Crystal	Space group	Case	Theory	Remark	Result
Li4AgF5	C2/m	+1.5% biaxial strain in the (001) plane, other dimensions held	PBE	doubtful	orientationally averaged effective hole mass (harmonic average) 8.486 m₀
WNbSiGe	Pmm2	-	PBEsol	-	density 9.989 g/cc; average nearest-neighbor distance 2.561 angstrom; cell parameter a 3.065 angstrom; lattice parameter b 7.523 angstrom; unit-cell parameter c 5.443 angstrom; average W-site bond length (11 nearest neighbors) 2.818 angstrom
AgAu2	Immm	-4.5% biaxial strain in the (001) plane	revPBE	-	density of states within about 0.2 eV of the Fermi energy 0.287 states/eV per atom
Cd3GaC	Pm-3m	-	LDA	without LO-TO splitting	highest phonon wavenumber at q = 0 (without LO–TO splitting) 454 cm^-1